| Crystal | Symmetry | Theory | Unscreened Drude plasma energy [eV] | Smallest principal Drude plasma energy ħω_p [eV] | Lowest-energy plasmon [eV] | Fraction of incident sunlight absorbed by an opaque specimen [%] | Luminous transmittance of a 10 nm thick film [%] | Hyperbolic window width [eV] |
|---|---|---|---|---|---|---|---|---|
| Ba2NiAs3 | Fmmm, #69 | r²SCAN+rVV10 | 2.34 | 1.09 | 11.66 | 57 | 36 | 0.00 |